r2SCAN molecular dynamics gives one impact of a neutral 25 eV N atom on bare (0001) surface of β-Si3N4 in a reconstructed form (at normal incidence, aim 0.1 Å from the highest Si, passing 0.10 Å from Si 0.6 Å beneath the top and 1.66 Å from N at the top, slab at T = 0 K) (remark: one trajectory, not a mean) a greatest depth of the N (below the host's highest atom, negative above it) of -0.41 Å, a closest approach of the projectile to any N atom of 1.75 Å, a closest approach of the projectile to any Si atom of 1.12 Å, a greatest recoil energy of any of the slab's Si atoms of 16.57 eV and a greatest recoil energy of any of the slab's N atoms of 6.18 eV.
ωB97M-V/C-PCM//B3LYP-D4 predicts that the cleavage of the Ge–O bond by H3PO4 in water for the Ge(OH)3-OGe(OH)3 cluster model of GeO2 (plus 3 explicit H2O, etchant conc. 1 M, proceeding associatively) (remark: this method missed its lab check) has a Gibbs energy of the product complex relative to the separated reactants (25 °C) of 13.4 kJ/mol.
PBEsol ΔSCF on r2SCAN+rVV10 geometries gives a surface In atom (bonded to 5 O, and to Cl of the adsorbate; 1.1 Å below the adsorbate-free surface's top heavy atom; one of 3 alike) beside reacted ZrCl4 (split into Cl3Zr (on In and O) and Cl (on In)) on clean bixbyite In2O3(111) surface (adsorption density 0.56 nm⁻²) (remark: its lab check passed, but had no case like this; other products may be lower) a core-level In 3d5/2 binding-energy shift (relative to the substrate's own line) of 0.42 eV.
RPBE//r2SCAN+rVV10 predicts that the removal of one surface atom as CH(g) on diamond(111), with one H on each top C atom, after adsorbing 2.3 H per nm² (A = 0.88 nm² per surface cell) (remark: not checked against measurements; a rebuilt layer, which a real surface needn't reach; an upper bound) has a removal energy (at the easiest site found, with any ligands taken from the surface) of 9.68 eV.
optB86b-vdW predicts that a bilayer of GaSe-type In2SSe (S-In-In-Se from the bottom) midway between AbbA BaaB and AbbA CbbC stacking (sites labeled bottom to top, uppercase for anions and lowercase for cations) (remark: not checked against measurements) has an electrostatic potential step (vacuum above minus below) of 417.4 mV.
PBEsol ΔSCF on r2SCAN+rVV10 geometries gives a C atom (in C4H10AlO; bonded to 3 H and Al) of the adsorbed product of the step AlMe2(OiPr) → AlMe(OiPr)* + Me* on clean (111) surface of platinum (adsorption density 0.94 nm⁻²) (remark: its lab check passed, but had no case like this; the program warned about the relaxation's electronic state; the product may have lower forms) a core-level C 1s binding energy (from the Fermi level, calibrated to one measured line) of 282.97 eV.
HISS predicts that a Ga vacancy near the In0.5Ga0.5As(110)/Al2O3 interface (5.0 Å into the In0.5Ga0.5As from interface 1, the upper (110) face of In0.5Ga0.5As against Al2O3, at a site bonded to 4 As, Fermi level at the VBM of In0.5Ga0.5As, against α-Ga) (remark: one site in one model; the defect moves or rebonds away from this site; not converged with the cell's size; a hybrid's energy for a metal is a doubtful reference; not checked against measurements) has a formation energy (charge 0) of 3.55 eV.
HSE06 on r2SCAN geometries gives an O atom (of a hydroxyl; neighbours In at 2.28 Å (which has 6 O), In at 2.29 Å (6 O), In at 2.45 Å (6 O); H at 0.996 Å; 1.0 Å from the defect) at interstitial H (charge -1; as a hydroxyl; nearest metals In at 2.6 Å, In at 2.8 Å, In at 2.8 Å, In at 2.8 Å and In at 2.8 Å) in a-In-Zn-O (cation ratio In:Zn = 5:1) (remark: such values missed their lab check; a learned potential made the glass; it may ionize in a larger cell; metals trap two of the electrons, and in HSE06 such forms are almost never as stable as charge +1; includes a lasting rearrangement of the glass) a quadrupole coupling C_Q of ¹⁷O of -3.27 MHz and a field-gradient asymmetry η of 0.50.
rev-vdW-DF2 predicts that SiCl2F2* → SiCl2F* + F* on Si-terminated HfSi(210) (b < c < a) (remark: this method missed its lab check; DFT didn't follow the whole path) has an activation barrier from the adsorbed reactant of 0.35 eV and an energy of the transition state relative to the gas-phase reactant of -0.20 eV.
binary-encounter-Bethe (BEB) theory on G0W0 levels//ωB97X-D3(BJ) gives gaseous Mo(NH3) (name: amminemolybdenum) (remark: not checked against measurements; a ground state's spin is unsure) an electron-impact ionization rate coefficient (Maxwellian electrons, kT = 2 eV) of 3.4e-15 m³/s, an electron-impact ionization rate coefficient (Maxwellian electrons, kT = 3 eV) of 1.3e-14 m³/s, an electron-impact ionization rate coefficient (Maxwellian electrons, kT = 5 eV) of 4.4e-14 m³/s and an electron-impact ionization rate coefficient (Maxwellian electrons, kT = 10 eV) of 1.3e-13 m³/s.
HSE06 hybrid DFT gives the complex formed by substitutional Sc on the Hf site and substitutional Nb on the Hf site in m-HfO2 (charge +1, spin 1/2, about C1 symmetry, nucleus: O with 2 Hf at 2.15 to 2.23 Å and 1 Sc at 2.19 Å, with the most spin) a net p spin on the atom (in its PAW sphere) of 0.653 electrons.
optB88-vdW on rev-vdW-DF2 geometries gives an ordered monolayer of the amine C8H19N (R-NH2 → RNH2*, R = octyl) on bare wurtzite ZnO(10-10) (4.47 molecules per nm², 3 per cell) (remark: this kind of calculation missed its lab check; such changes were mostly too negative) a change in work function on coating (the step in the vacuum level, with no band bending) of -2.61 eV.
HISS predicts that Sn_In near the a-Al2O3/a-In3GaZn2O8 interface (2.4 Å into the amorphous In3GaZn2O8 from interface 1, at a site bonded to 5 O, Fermi level at the VBM of amorphous In3GaZn2O8, against grey Sn and tetragonal In) (remark: one site in one model; a hybrid's energy for a metal is a doubtful reference; not checked against measurements) has a formation energy (charge +1) of -2.67 eV.
r2SCAN+rVV10 predicts that Y,P co-doped antipolar orthorhombic Pbca Hf0.5Zr0.5O2 with 3.12% Y and 3.12% P on the cation sites (no applied stress, one SQS realization with cell contents Hf15Zr15YPO64) (remark: not checked against measurements) has a calculated band gap (counting any defect levels) of 4.3 eV.
r2SCAN meta-GGA predicts that H bound to the Si vacancy in CoSi in No. 198 (H neighboring 3 Co, incl. Si vacancy formation, μ_H from H2(g), μ_Si from pure Si) (remark: not checked against measurements) has a solution energy (without zero-point energy) of 2.23 eV and a solution energy (with zero-point energy) of 2.29 eV.
HSE06 on r2SCAN geometries gives an In atom (with a share of the trapped electrons; neighbours O at 2.15, 2.15, 2.21, 2.26 and 2.29 Å; nearest metal Ga at 3.02 Å; 2.08 Å from the defect) at an O vacancy (charge 0; the missing O was bonded to 4 In; nearest metals In at 1.8 Å, In at 2.1 Å, In at 2.4 Å, In at 2.6 Å and In at 3.8 Å) in amorphous In-Ga-Zn-O (In:Ga:Zn = 3:1:1) (remark: such values missed their lab check, which had only other elements; a learned potential made the glass) a quadrupole coupling C_Q of ¹¹⁵In of 116 MHz and a field-gradient asymmetry η of 0.36.